Ni3Cu in Imm2, (100) surface, 6.1 Å film by r²SCAN -> work function 4.45 eV